Calculated properties

Within BEEF-vdW, neutral Va_Pt in PdPtFeV (I4̄m2, #119) (32-atom host supercell, chemical potentials taken from the elemental phases) (remark: doubtful: it includes the strain energy of another functional's geometry) is found to have a ΔEf of 2.36 eV.
A neutral Mg vacancy in CaMgCu (P31m) (27-atom cell, from the pure elements) was studied in LDA (remark: doubtful: it includes the strain energy of another functional's geometry), where its ΔEf equals 1.25 eV.
Within BEEF-vdW, neutral v_Sc (3-fold site) in InSc₆S₄ (P2₁/m, #11) (44-atom host supercell, chemical potentials taken from the elemental phases) (remark: doubtful: it includes the strain energy of another functional's geometry) is found to have a ΔEf of 1.43 eV.
Within HSE06+D3(BJ), neutral Se_S (site 1 of 4) in Sn₅S₈Se₂ (P3̄m1, #164) (45-atom host supercell, chemical potentials taken from the elemental phases) (remark: doubtful: it includes the strain energy of another functional's geometry) is found to have a ΔEf of 0.23 eV.
A neutral Al-on-Mo antisite in Ti4MoAl3 (P4/mmm) (32-atom cell, from the pure elements) was studied in PET-MAD-S 1.6 (machine-learned potential) (remark: doubtful: it relaxed to a cell whose proportions differ from the given one's by over 8%), where its ΔEf equals 0.52 eV.
Neutral Ag_Rb in Ag₂LiRbBr₄ (I222, #23) (32-atom host supercell, chemical potentials taken from the elemental phases) was studied in PBEsol, where its ΔEf equals 3.84 eV.
Within HSE06, neutral v_Ti (site 2 of 2) in Ti₆C₂NO₃ (C2/m, #12) (36-atom host supercell, chemical potentials taken from the elemental phases) (remark: doubtful: it includes the strain energy of another functional's geometry) is found to have a ΔEf of 2.29 eV.
Neutral Cr_Co in CoMn₂Cr (P4/mmm, #123) (32-atom host supercell, chemical potentials taken from the elemental phases) was studied in r²SCAN (remark: doubtful), where its ΔEf equals 2.25 eV.